Simulation summary

[drift-diffusion with HSE06 capture coefficients and radiative matrix elements] 20 nm film of Ga₁₇In₁₉N₃₆ doped with calcium: log10 of the internal quantum efficiency at 10 A/cm² = 1.31 %